Crystal & Symmetry & Functional & Result \\
\hline
Mg3 Pt12 Ti1 & #123 & r²SCAN & Ti-3d N(EF) per eV per Ti atom 0.42; Pt-5d N(EF) per eV per Pt atom 0.82 \\
B4 W3 Y1 & #25 & r²SCAN & elastic modulus c11 511 GPa; elastic modulus c12 122 GPa; elastic modulus c13 149 GPa; elastic modulus c22 473 GPa; elastic modulus c23 165 GPa; elastic modulus c33 283 GPa \\
Ge2 N1 V4 & #55 & r²SCAN & mean Bader basin volume V_Bader of V 10.6 Å^3; mean Bader basin volume V_Bader of Ge 18.3 Å^3; mean Bader basin volume V_Bader of N 9.9 Å^3 \\
La3 Ni2 Rh2 Si4 & #71 & r²SCAN & ε″ (interband, 3 eV) 12; ε″ (interband, 5 eV) 8.3 \\